Simulation summary

- PtSr4O6 (R-3c): r2SCAN + spin-orbit coupling valence spin splitting 0.00 meV, valence spin splitting coefficient α 0.00 eV Å, conduction spin splitting 0.00 meV, conduction spin splitting coefficient α 0.00 eV Å
- CrBiO4F (C2/m): r2SCAN + spin-orbit coupling valence spin splitting 0.00 meV, valence spin splitting coefficient α 0.00 eV Å, conduction spin splitting 0.00 meV, conduction spin splitting coefficient α 0.00 eV Å
- C8H5BrN4 (P2_1/c): r2SCAN + spin-orbit coupling valence spin splitting 0.00 meV, valence spin splitting coefficient α 0.00 eV Å, conduction spin splitting 0.00 meV, conduction spin splitting coefficient α 0.00 eV Å
- SnHgBrCl (Pm): r2SCAN + spin-orbit coupling valence spin splitting 58 meV, conduction spin splitting 62 meV
- C11H9F2NO3 (P2_1): r2SCAN + spin-orbit coupling valence spin splitting 1 meV, conduction spin splitting 0.00 meV
- WMo2Se2S4 (P-6m2): r2SCAN + spin-orbit coupling valence spin splitting 430 meV, conduction spin splitting 3 meV
- ZrTeS4 (Pmn2_1): r2SCAN + spin-orbit coupling valence spin splitting 0.00 meV, conduction spin splitting 0.00 meV, conduction spin splitting coefficient α 0.16 eV Å
- Cd7ZnTe8 (F-43m): r2SCAN + spin-orbit coupling valence spin splitting 0.00 meV, conduction spin splitting 0.00 meV
- C6H6F4N4O8 (P2_1/c): r2SCAN + spin-orbit coupling valence spin splitting 0.00 meV, valence spin splitting coefficient α 0.00 eV Å, conduction spin splitting 0.00 meV, conduction spin splitting coefficient α 0.00 eV Å
- ZrLi8O6 (R-3): r2SCAN + spin-orbit coupling valence spin splitting 0.00 meV, valence spin splitting coefficient α 0.00 eV Å, conduction spin splitting 0.00 meV, conduction spin splitting coefficient α 0.00 eV Å
- C3H7O2N (P-1): r2SCAN + spin-orbit coupling valence spin splitting 0.00 meV, valence spin splitting coefficient α 0.00 eV Å, conduction spin splitting 0.00 meV, conduction spin splitting coefficient α 0.00 eV Å
- Ga3In14Pt2O8F15 (R-3): r2SCAN + spin-orbit coupling valence spin splitting 0.00 meV, valence spin splitting coefficient α 0.00 eV Å, conduction spin splitting 0.00 meV, conduction spin splitting coefficient α 0.00 eV Å
- PdBaP (P2_1/c): r2SCAN + spin-orbit coupling valence spin splitting 0.00 meV, valence spin splitting coefficient α 0.00 eV Å, conduction spin splitting 0.00 meV, conduction spin splitting coefficient α 0.00 eV Å
- C11H8O4 (P-1): r2SCAN + spin-orbit coupling valence spin splitting 0.00 meV, valence spin splitting coefficient α 0.00 eV Å, conduction spin splitting 0.00 meV, conduction spin splitting coefficient α 0.00 eV Å
- GaAgCl4 (I-4): r2SCAN + spin-orbit coupling valence spin splitting 36 meV, valence spin splitting coefficient α 0.19 eV Å, conduction spin splitting 0.00 meV
- Pb2GeSe4O12 (P2_1/c): r2SCAN + spin-orbit coupling valence spin splitting 0.00 meV, valence spin splitting coefficient α 0.00 eV Å, conduction spin splitting 0.00 meV, conduction spin splitting coefficient α 0.00 eV Å
- MgAsS3 (C2/m): r2SCAN + spin-orbit coupling valence spin splitting 0.00 meV, valence spin splitting coefficient α 0.00 eV Å, conduction spin splitting 0.00 meV, conduction spin splitting coefficient α 0.00 eV Å
- C10H5FN2 (P-1): r2SCAN + spin-orbit coupling valence spin splitting 0.00 meV, valence spin splitting coefficient α 0.00 eV Å, conduction spin splitting 0.00 meV, conduction spin splitting coefficient α 0.00 eV Å
- ZnLi4SeO6 (C2): r2SCAN + spin-orbit coupling valence spin splitting 4 meV, conduction spin splitting 0.00 meV
- C6H4BrNO2 (P2_1/c): r2SCAN + spin-orbit coupling valence spin splitting 0.00 meV, valence spin splitting coefficient α 0.00 eV Å, conduction spin splitting 0.00 meV, conduction spin splitting coefficient α 0.00 eV Å
- FrP2IO8 (C2/m): r2SCAN + spin-orbit coupling valence spin splitting 0.00 meV, valence spin splitting coefficient α 0.00 eV Å, conduction spin splitting 0.00 meV, conduction spin splitting coefficient α 0.00 eV Å
- Ag8TiSe6 (Pmn21): r2SCAN + spin-orbit coupling valence spin splitting 0.00 meV, valence spin splitting coefficient α 0.16 eV Å, conduction spin splitting 0.00 meV, conduction spin splitting coefficient α 0.15 eV Å
- C5H5N5 (P21/c): r2SCAN + spin-orbit coupling valence spin splitting 0.00 meV, valence spin splitting coefficient α 0.00 eV Å, conduction spin splitting 0.00 meV, conduction spin splitting coefficient α 0.00 eV Å
- Zn4(C2O4)(PO4)2·2H2O (P2_1/c): r2SCAN + spin-orbit coupling valence spin splitting 0.00 meV, valence spin splitting coefficient α 0.00 eV Å, conduction spin splitting 0.00 meV, conduction spin splitting coefficient α 0.00 eV Å
- C14H14O5 (P-1): r2SCAN + spin-orbit coupling valence spin splitting 0.00 meV, valence spin splitting coefficient α 0.00 eV Å, conduction spin splitting 0.00 meV, conduction spin splitting coefficient α 0.00 eV Å
- Ra4CaCu2O9C (Amm2): r2SCAN + spin-orbit coupling (remark: Its Cu is formally divalent, but has no moment here. Opposed spins weren't tried, and may lie lower and have a far wider gap, so this state and its values may be false) valence spin splitting 0.00 meV, conduction spin splitting 0.00 meV
- Cu2LiFrCl4 (I222): r2SCAN + spin-orbit coupling valence spin splitting 1 meV, conduction spin splitting 0.00 meV
- YCuTeS (P21/c): r2SCAN + spin-orbit coupling valence spin splitting 0.00 meV, valence spin splitting coefficient α 0.00 eV Å, conduction spin splitting 0.00 meV, conduction spin splitting coefficient α 0.00 eV Å
- Zn3YP3 (P6_3/mmc): r2SCAN + spin-orbit coupling valence spin splitting 0.00 meV, valence spin splitting coefficient α 0.00 eV Å, conduction spin splitting 0.00 meV, conduction spin splitting coefficient α 0.00 eV Å
- Al3AgTl2F12 (R-3m): r2SCAN + spin-orbit coupling valence spin splitting 0.00 meV, valence spin splitting coefficient α 0.00 eV Å, conduction spin splitting 0.00 meV, conduction spin splitting coefficient α 0.00 eV Å
- La2MgHfO6 (R-3): r2SCAN + spin-orbit coupling valence spin splitting 0.00 meV, valence spin splitting coefficient α 0.00 eV Å, conduction spin splitting 0.00 meV, conduction spin splitting coefficient α 0.00 eV Å
- PdZnBr6 (C2/m): r2SCAN + spin-orbit coupling valence spin splitting 0.00 meV, valence spin splitting coefficient α 0.00 eV Å, conduction spin splitting 0.00 meV, conduction spin splitting coefficient α 0.00 eV Å